In$_{2}$Ge$_{2}$Te$_{7}$ (No. 227) by LAK (remark: doubtful: it includes the strain energy of another functional's geometry) => heat of formation 0.21 eV per atom
Ba2MnO3 (Immm) by r²SCAN+rVV10 => heat of formation -2.62 eV per atom
NiCu$_{3}$ (No. 221) by r²SCAN => heat of formation 0.03 eV per atom
Pt$_{3}$Ag$_{2}$ (No. 164) by PET-MAD-S 1.6 (machine-learned potential) => heat of formation -0.04 eV per atom
Cd$_{3}$Hg$_{3}$Se$_{2}$Te$_{4}$ (No. 21) by r²SCAN => heat of formation -0.41 eV per atom
CuTaO$_{3}$ (No. 167) by HSE => heat of formation -2.14 eV per atom
ordered Rb$_{0.5}$K$_{0.5}$Br (No. 166) by RPA@r²SCAN => heat of formation -2.09 eV per atom
Ba$_{2}$GaSi$_{3}$ (No. 25) by HSE => heat of formation -0.42 eV per atom
LaYSeS (No. 160) by vdW-DF3-opt2 => heat of formation -2.13 eV per atom
Co$_{2}$AsPO$_{8}$ (No. 2) by rVV10 => heat of formation -1.35 eV per atom
WPd$_{4}$ (No. 166) by HSE => heat of formation -0.03 eV per atom
IrPd$_{3}$ (No. 221) by r²SCAN => heat of formation 0.15 eV per atom
Hf3Te5Se (R3) by r²SCAN+rVV10 => heat of formation -1.07 eV per atom
InGaAlSb3 (Cm) by LDA => heat of formation -0.14 eV per atom
Sr$_{2}$LaTaO$_{6}$ (No. 148) by SevenNet-0 (machine-learned potential) => heat of formation -3.13 eV per atom
Bi$_{2}$SnSe$_{5}$ (No. 1) by r²SCAN+D3(BJ) => heat of formation -0.28 eV per atom
Cs$_{3}$AuC$_{4}$N$_{4}$ (No. 161) by vdW-DF-C09 => heat of formation -0.27 eV per atom
TiTaNbMo$_{3}$ (No. 35) by PET-MAD-S 1.6 (machine-learned potential) => heat of formation -0.08 eV per atom
La$_{3}$Ag$_{2}$Al (No. 164) by r²SCAN => heat of formation -0.31 eV per atom
AlVO$_{4}$ (No. 12) by SOGGA11 => heat of formation -2.29 eV per atom
CaYRh$_{2}$ (No. 123) by OFR2 => heat of formation -0.55 eV per atom
ordered CdSi$_{0.5}$Ge$_{0.5}$N$_{2}$ (No. 82) by GGA-PBEsol => heat of formation -0.36 eV per atom
Nb$_{6}$ReAl (No. 200) by r²SCAN+D3(BJ)+SOC => heat of formation -0.24 eV per atom
ordered PbS$_{0.4}$Se$_{0.6}$ (No. 71) by GGA-PBEsol => heat of formation -0.54 eV per atom
Ti3MoAl2 (P-3m1) by r²SCAN+SOC => heat of formation -0.43 eV per atom
ordered Al$_{0.75}$Ga$_{0.25}$Te$_{0.25}$Se$_{0.5}$S$_{0.25}$ (No. 6) by HSE06+D3(BJ) => heat of formation -0.71 eV per atom
InGa$_{5}$Bi$_{6}$ (No. 156) by HSE => heat of formation -0.04 eV per atom
ZnGa2STe3 (P1) by PBEsol+D3(BJ) => heat of formation -0.39 eV per atom
TaSnSe$_{2}$ (No. 187) by HSE => heat of formation -0.70 eV per atom
ordered Sn$_{0.25}$Si$_{0.75}$ (No. 160) by PET-OMat-S (machine-learned potential) => heat of formation 0.14 eV per atom
CaPtAu$_{2}$ (No. 123) by optPBE-vdW => heat of formation -0.63 eV per atom
Ta$_{7}$W (No. 65) by SevenNet-l3i5 (machine-learned potential) => heat of formation -0.02 eV per atom